Crystal, Symmetry, Case, Theory, Remark, Bulk modulus B_0 [GPa]
CaTl2Se2O8, R-3m, -, r2SCAN meta-GGA, doubtful: the cell is unstable against strain in DFT, 35
GaInS2, R-3m, -, GGA-PBEsol, -, 60
V4Ta5, I4/mmm, -, PET-OMat-S (machine-learned potential), -, 177
Zn3InBiSe6, R3, -, SevenNet-0 (machine-learned potential), -, 29
SnGePb10, P3m1, -, r2SCAN meta-GGA, -, 32
MnCo2In, Fm-3m, on the lattice of MnCo2Al, HSE06 hybrid DFT, doubtful, 154
La2NiGaO6, C2/m, spins ferromagnetic, GGA-PBEsol, -, 173
Lu2ZnSi2, Immm, -, PET-OMat-S (machine-learned potential), -, 87
RhLi7, Fm-3m, -, MACE-MPA-0 (machine-learned potential), -, 28
WMn2AlB4, Pmmm, at the lattice parameters of CrMn2AlB4, MACE-MPA-0 (machine-learned potential), -, 330
HgZn4SSe4, I-4m2, -, Stillinger-Weber (force field), -, 66
K2AgCl, Cmcm, -, GGA-PBEsol, -, 14
AgCu4CoSn2, Pmm2, -, PET-OMat-S (machine-learned potential), -, 105
Mn2Fe2Co3, Cm, -, MACE-MPA-0 (machine-learned potential), -, 121
YGaO3, Pm-3m, -, GGA-PBEsol, -, 201
Cd2ZnC10N4O8H14Cl4, P-1, -, HSE06 hybrid DFT, -, 17